DFT results

Crystal  Case  Method  Remark  Principal value of the isotropic elastic dipole tensor, P, for q = +2 and E$_F$ = E$_{VBM}$ (positive = expansive) [eV]
zinc-blende GaP  $\mathrm{Be_{i}}$ center, in the lowest form on its migration path  PBEsol  not checked against measurements  5.2